Calculated properties

Task: estimate the r2SCAN-L result for Ca2CuAuGa (Cm) (remark: doubtful: it includes the strain energy of another functional's geometry).
Answer: excess enthalpy over a mechanical mixture of Immm Ca2Cu2Ga and Immm Ca2Au2Ga -15.95 meV atom⁻¹